First-principles data

Compound	Symmetry	System	Method	avg. lattice thermal conductivity (LTC) at 300 K with the r2SCAN meta-GGA [W/(m·K)]
orthorhombic RhAsS	#31	temperature: 300	Boltzmann equation in r2SCAN	36.7